{"formula": "Sc₆AlSnC₂", "sg": "Fm-3m", "xc": "WC", "remark": "doubtful: it includes the strain energy of another functional's geometry", "energy of mixing from Sc3AlC and Sc3SnC in the Pm-3m structure [meV/atom]": -17.02}